- W₃VS₇Te (P3m1), spins alternating (0001) planes: r2SCAN+D3(BJ) density of states within about 0.4 eV of the Fermi level 0.119 states/eV per atom, largest spin moment on one atom 0.895 μB
- Ni₁₂InSi₃ (nickel indium silicide) (P4/mmm): DFT-r2SCAN formation energy -0.32 eV per atom